DFT results

Compound & Symmetry & System & Functional & Remark & Result \\
\hline
cubic SrTiO$_3$ & Pm$\bar{3}$m, No. 221 & chromium substitutional on strontium & r2SCAN & - & unpaired electron count at charge +4 0.0; unpaired electron count at charge +3 1; unpaired electron count at charge +1 3; unpaired electron count at charge 0 4; on-site magnetic moment of Cr in the +3 charge state, integrated over the PAW sphere 1.06 μB; on-site magnetic moment of Cr in the +1 charge state, integrated over the PAW sphere 2.63 μB \\
reaction Ru(dmpd)* + O* → Ru(CH3C(CH2)CC(CH2)CH3)* + OH* on Ru(10-11) & - & dmpd: 2,4-dimethylpentadienyl & rev-vdW-DF2 & this method missed its lab check & energy barrier measured from the isolated adsorbed reactants 1.63 eV \\
(0001) surface of rhenium carrying 8.6 O per nm² on the terrace & - & etch step *ReO + *O → ReO2(g) (the Re is an adatom, and takes O from the terrace), periodic surface cell, 1.05 nm² in area & r²SCAN+rVV10 & not checked against measurements & activation energy barrier 1.01 eV \\
the transition state for diffusion of H into the Al/Ir-terminated IrAl(110) surface & - & the most weakly bound atom of an adsorbed layer of 9.8 H atoms/nm² (5 per cell), with the others left on the surface, between its most stable site on the surface and that up to 2.15 Å deep & rev-vdW-DF2 & the saddle leads to a state with another adatom moved & H local-mode frequency, lower of two normal to the migration path, host frozen 1162 cm⁻¹; vibrational wavenumber of H in the frozen host (upper of two modes normal to the path) 1173 cm⁻¹ \\
gaseous WCl5(OMe2) & - & name: pentachloro(dimethyl ether)tungsten & ωB97M-V without VV10//ωB97X-D3(BJ) & not checked against measurements & mean static electronic polarisability 22.6 Å3 \\
W & - & migration of the carbon interstitial, path: the lowest for long-range travel & PBEsol & this method missed its lab check & energy barrier to migration with the cell volume changed hydrostatically by -1.5% 1.623 eV; energy barrier to migration with the cell volume changed hydrostatically by +1.5% 1.549 eV; minimum hopping barrier among orientations at ε$_{biaxial}$ = -2% in the (110) plane 1.548 eV; minimum hopping barrier among orientations at ε$_{biaxial}$ = +2% in the (110) plane 1.603 eV; diffusion barrier for the most favourable orientation under uniaxial [100] loading, strain -1% 1.545 eV; diffusion barrier for the most favourable orientation under uniaxial [100] loading, strain +1% 1.681 eV \\
fluorine-terminated bixbyite-type In$_2$O$_3$(111) with a F surface density of 3.4 nm⁻² & - & top In atom (originally bonded to 3 O and 3 F) carrying 3 HCOO (the surface has 3 F fewer), periodic surface cell, 1.78 nm² in area & r²SCAN+rVV10 & a state may be metastable & Bader atomic charge of In 1.96 e; total ligand charge by Bader partitioning -2.12 e; Δz of the In atom (positive outward) -0.09 Å; length of the shortest bond between In and a surface atom 2.09 Å; number of bonds still linking the In atom to the surface 3 \\
In-Zn-O in the amorphous phase (In:Zn at. ratio 1:1) & - & O atom (bonded to 1 In and 2 Zn at 1.90 to 2.11 Å), pristine structure from quench run 3 & LAK on r²SCAN geometries & such values missed their lab check; a learned potential made the glass & ¹⁷O quadrupolar coupling constant C_Q 2.10 MHz \\
Al$_3$Sc & Pm$\bar{3}$m, No. 221 & molybdenum substitutional on aluminum & r2SCAN & not checked against measurements & relative formation energy of Mo (most stable site = 0) under extreme Al-rich conditions, at which a native defect forms at no energy cost 1.76 eV; relative formation energy of Mo (most stable site = 0) under extreme Sc-rich conditions, at which a native defect forms at no energy cost 0.00 eV; defect formation energy relative to the lowest-energy Mo site, with chemical potentials halfway between their extremes 0.03 eV \\
gas-phase reaction Te(SiH3)2 → Te(SiH3) + SiH3 & - & - & a collision-limit estimate on ωB97M(2)//PBE0-D3(BJ) & not checked against measurements; spin-orbit coupling is treated only roughly & log₁₀ of the upper-bound high-pressure-limit rate coefficient in s⁻¹ at 200 °C -11.9; log₁₀ of the upper-bound high-pressure-limit rate coefficient in s⁻¹ at 300 °C -6.7; log₁₀ of the upper-bound high-pressure-limit rate coefficient in s⁻¹ at 400 °C -3.0 \\
TMA on Si(111) whose top Si atoms each carry one Cl & - & coverage 0.87 × 10¹⁴ cm⁻², molecular state & HSE06-D3//r²SCAN+rVV10 & not checked against measurements; counts from the monomer, though the vapour can be largely dimers; at best metastable, as a reacted form is lower in r2SCAN+rVV10 & E$_{slab}$+ads − E$_{slab}$ − E$_{ads}$,free -0.41 eV \\
gas-phase dipolar dissociation e⁻ + SH → S⁺ + H⁻ + e⁻ & - & - & ωB97M-V//ωB97X-D3(BJ) & not checked against measurements & thermodynamic threshold (T = 0 K) 13.29 eV \\
epitaxial In$_{0.5}$Al$_{0.5}$As constrained to the in-plane lattice of its In$_{0.5}$Ga$_{0.5}$As(001) substrate & - & As atom (bonded to 1 Al at 2.48 Å, 1 Ga at 2.49 Å and 2 In at 2.62 Å; 0.7 Å into the In0.5Ga0.5As from the interface) in a stack & HSE06 & one small model of the interface; the alloy is an ordered stand-in & IAO atomic charge of arsenic in the electronic ground state -0.23 e \\
diamond (C) & - & substitutional copper, charge +1, spin 1, about C3v symmetry, nucleus: C with 4 C at 1.53 to 1.55 Å, 3.86 Å from the atom with the most spin, mean of 3 alike & r²SCAN on HSE06 geometries & - & Voronoi spin population of the atom 0.028 electrons \\
a-In–Ga–Zn–O with cation ratio In:Ga:Zn = 1:3:6 & - & O atom (bonded to 1 In, 2 Ga and 1 Zn; 3.15 Å from the defect) at an O vacancy (charge 0; the missing O was bonded to 1 Ga and 3 Zn; nearest metals Zn at 1.4 Å, Zn at 1.6 Å, Zn at 2.0 Å, Ga at 2.5 Å and Zn at 2.9 Å) & r2SCAN & not checked against measurements; a learned potential made the glass; with the core hole its sign may differ & initial-state O 1s core-level binding energy shift relative to the O average in the defect-free film 0.27 eV; O 1s binding energy shift in the initial-state approximation, relative to the same atom without the defect 0.34 eV \\
a-In–Ga–Zn–O with cation ratio In:Ga:Zn = 3:2:1 & - & O atom (bonded to 3 In; 1.65 Å from the defect) at an O vacancy holding two H (charge +2; as one H on metal and a hydroxyl; the missing O was bonded to 2 In, 1 Ga and 1 Zn; nearest metals Ga at 1.9 Å, Zn at 2.4 Å, In at 2.7 Å, In at 3.0 Å and In at 3.7 Å) & HSE06 on r²SCAN geometries & such values missed their lab check; a learned potential made the glass & ¹⁷O quadrupolar coupling constant C_Q 3.35 MHz \\